Formula  System  Theory  Remark  Binding energy (positive = bound) relative to interstitial F located 7.2 Å into the Si, with the Fermi level at the Si valence band maximum [eV]  Binding energy with respect to the fluorine interstitial 7.2 Å deep in the silicon (positive when bound) for a Fermi level in the middle of the silicon band gap [eV]  Binding energy relative to interstitial F at a depth of 7.2 Å in the Si (positive if bound) with the Fermi level at the Si conduction band minimum [eV]
SiO₂ on a Si(001) substrate (model #2)  Si dangling bond (backed by three Si, a model of the Pb1 centre) with added F near the interface, z = 1.1 Å into Si, with z = 0 at interface 2  HSE06  one site in one model; the site was built around H, so may be tight; a lower structure may be missing; not checked against measurements  2.24  2.86  2.70